DFT results

formula; symmetry; case; method; result
Ag2AuGaF6; C2/m; (010) surface, 4.3 Å film; HISS; ionization energy 7.75 eV
B20 nickel monosilicide(001) surface; -; film 6.7 angstroms in thickness; optPBE-vdW; density of states within about 0.2 eV of the Fermi level 0.379 states/eV per atom